Computed values

compound & symmetry & theory & result \\
\hline
L1₀-ordered AuAg & - & DFT-PBE & ρλ along the c-axis 10.29 10⁻¹⁶ Ω m²; enthalpy of mixing ΔH$_{mix}$ with respect to pure Fm$\bar{3}$m gold and Fm$\bar{3}$m silver -61.48 meV per atom \\
Mg5Zn & P-62m & DFT-PBEsol & ρλ along the c-axis 9.603 10⁻¹⁶ Ω m²; enthalpy of mixing ΔH$_{mix}$ with respect to pure P63/mmc zinc and P63/mmc magnesium 0.297 meV per atom \\
AlIn & P4/mmm & DFT (LDA) & ρλ along the c-axis 5.033 10⁻¹⁶ Ω m² \\
nickel monoaluminide (NiAl) & R$\bar{3}$m & DFT-PBEsol & ρλ along the c-axis 7.109 10⁻¹⁶ Ω m² \\
LiNa$_2$ & P$\bar{3}$m1 & WC & ρλ along the c-axis 14.33 10⁻¹⁶ Ω m²; enthalpy of mixing ΔH$_{mix}$ with respect to pure Im$\bar{3}$m lithium and Im$\bar{3}$m sodium 37.37 meV per atom \\
L10 PtPd & - & SCAN & ρλ along the c-axis 4.450 10⁻¹⁶ Ω m²; enthalpy of mixing ΔH$_{mix}$ with respect to pure Fm$\bar{3}$m palladium and Fm$\bar{3}$m platinum -48.24 meV per atom \\
Be5Cd & R32 & DFT-PBEsol & ρλ along the c-axis 30.87 10⁻¹⁶ Ω m² \\